Calculated properties

Calculations on rhombohedral Fe8Al3 in R-3m with r²SCAN yield a computed energy band gap of 0.00 eV. With r2SCAN+rVV10, we obtain for the point defect Vac_{In}^× in tetragonal HgIn2Se4 in I-4 a change in net magnetic moment per vacancy of 1 μB. With r²SCAN, we obtain for orthorhombic SrIn in Fdd2 a formation enthalpy of -0.56 eV per atom. With r²SCAN, we obtain for a (150) slab of orthorhombic LuNiGa4 in Cmcm (spin-paired calculation) an E_surf of 1.22 J/m². With HSE06, we obtain for SrP3 in C2/m a computed lowest direct bandgap of 0.92 eV and a computed band gap including spin-orbit coupling of 0.92 eV. Calculations on monoclinic Ca3Si2O7 in P2_1/c with G0W0@r2SCAN yield a computed direct–fundamental quasiparticle gap difference (G₀W₀, electron–hole interaction neglected) of 0.00 eV. With r²SCAN, we obtain for the (110) surface of PrNiGe2 in Cmcm (slab: large) an adsorption energy E_ads of H at the r2SCAN level of -0.279 eV. Experiment gives CuAlSiSe4 (tetragonal) a density of 4.23 g/cm³. With HSE06, we obtain for tetragonal CuAlSiSe4 in I-4 a computed lowest direct bandgap of 2.25 eV, a density ρ of 4.50 g/cm^3 and an energy above the convex hull of competing phases of 50 meV atom⁻¹. With r2SCAN+rVV10, we obtain for monoclinic Pb2Te3 in C2/c a bulk modulus B of 31 GPa. With DD-RSH-CAM with spin-orbit coupling, we obtain for monoclinic YAl3N4 in Cm an offset of the lowest direct gap above the band gap calculated with DD-RSH-CAM of 0.57 eV. Calculations on a (10-11) slab of rhombohedral ThHfN2 in R-3m with r²SCAN yield a work function of 3.32 eV. In the lab, ZrSiO4 (I41/a) shows a density of 5.19 g/cm³ (scheelite type). With PBE0, we obtain for reidite (ZrSiO4) in I4_1/a a computed lowest direct bandgap of 6.92 eV, a density ρ of 5.19 g/cm^3 and an energy above the convex hull of competing phases of 76 meV atom⁻¹. With r2SCAN+rVV10, we obtain for Ag2CdZn3Ga2S8 in P1 a percentage area of the main crystallographic form in the equilibrium habit of 23 %. With r²SCAN, we obtain for tetragonal Mn3B2 in P4/mbm a density ρ of 7.00 g/cm^3, an energy above the convex hull of competing phases of 78 meV atom⁻¹, a cohesive energy of the solid of 4.71 eV per atom and a density of states at the Fermi level of 0.58 per eV per atom. Calculations on monoclinic In3VO7 in P2_1/c with r2SCAN+U yield a density ρ of 6.02 g/cm^3 and an energy above the convex hull of competing phases of 102 meV atom⁻¹. Calculations on Lu3Tl in P63/mmc with r²SCAN yield a density ρ of 11.44 g/cm^3, an energy above the convex hull of competing phases of 55 meV atom⁻¹, a cohesive energy of the solid of 3.95 eV per atom and a density of states at the Fermi level of 0.76 per eV per atom.